Simulation summary

Within r2SCAN meta-GGA, MgZnAl2Sb2Te2 (P3m1, #156) is found to have a net moment of 0.0 μB/atom. Within HSEsol, α-GeSe is found to have a net moment of 0.0 μB/atom. NaGeB6 (Imma, #74) was studied in r2SCAN meta-GGA, where its net moment equals 0.0 μB/atom. CuGaSi2P4 (I-42m, #121) was studied in HSE06+D3, where its net moment equals 0.0 μB/atom. Within HSE06 hybrid DFT, Li2CuTaTe2S2 (Cmm2, #35) is found to have a net moment of 0.0 μB/atom. Na3TaO4 (C2/c, #15) was studied in r²SCAN+rVV10, where its net moment equals 0.0 μB/atom. HgZnSi2P4 (I-4, #82) was studied in HSE06 hybrid DFT, where its net moment equals 0.0 μB/atom. Ca4ZrIr (P4/nmm, #129) was studied in GGA-PBEsol, where its net moment equals 0.0 μB/atom. TlSe (R-3m) was studied in rev-vdW-DF2, where its net moment equals 0.0 μB/atom. ScGeAsO6 (P312, #149) was studied in r2SCAN meta-GGA, where its net moment equals 0.0 μB/atom. Ba3N (P6_3/mcm, #193) was studied in r²SCAN+rVV10, where its net moment equals 0.0 μB/atom. AuPO4 (C2/c) was studied in r2SCAN meta-GGA, where its net moment equals 0.0 μB/atom. Within r2SCAN meta-GGA, Ni3PH (R-3c, #167) is found to have a net moment of 0.0 μB/atom. Within r2SCAN meta-GGA, NbMn (Pm-3m, #221) is found to have a net moment of 0.0 μB/atom. Within r2SCAN meta-GGA, CuAl2-type FeSn2 is found to have a net moment of 0.0 μB/atom. Within r2SCAN meta-GGA, In3AsS2 (Immm) is found to have a net moment of 0.0 μB/atom. Within GGA-PBEsol, Mg2HfTiN4 (R-3m, #166) is found to have a net moment of 0.0 μB/atom. Co3Ge (P6_3/mmc, #194) was studied in r2SCAN meta-GGA (remark: the magnetic order is undecided), where its net moment equals 1.1 μB/atom. Be2TeSe (Pna21) was studied in r²SCAN+rVV10, where its net moment equals 0.0 μB/atom. Within r2SCAN meta-GGA, Ba2BiAlTe3Se2 (Pnma, #62) is found to have a net moment of 0.0 μB/atom. Within r²SCAN+rVV10, (HXe)(BO) (R3m, #160) is found to have a net moment of 0.0 μB/atom. Sr3CaB8O16 (P-1, #2) was studied in r2SCAN meta-GGA, where its net moment equals 0.0 μB/atom. Ta4Co4AlGe3 (P-43m, #215) was studied in r2SCAN meta-GGA, where its net moment equals 0.0 μB/atom. Within r²SCAN+rVV10, Li3PS4 (Pmn21) is found to have a net moment of 0.0 μB/atom.